First-principles data

NaBi₃(0001) surface (space group #194), d_slab = 5.6 Å | DFT-PBEsol | surface energy per unit area: 0.33 J/m^2
AlH3 (space group R-3c), (11-20) surface, 9.0 Å film | DFT-PBE | IP: 6.60 eV